First-principles data

Within r2SCAN meta-GGA, Mg2Ni4C in No. 227 is found to have a mass per unit volume of 6.22 g/cm^3, an energy relative to competing phases of 334 meV atom⁻¹, a cohesive energy (E_coh) of 4.06 eV/atom and a N(E_F) of 0.70 per eV per atom.
Within r²SCAN+D4, PtTeSe in No. 11 is found to have a magnetization M of 0.0 μB per atom.
BaIBr in Pnma was studied in r²SCAN+rVV10, where its E_form equals -2.4 eV/atom.
Within r2SCAN meta-GGA, ScZrN2 in No. 123 is found to have a bulk modulus K of 242 GPa.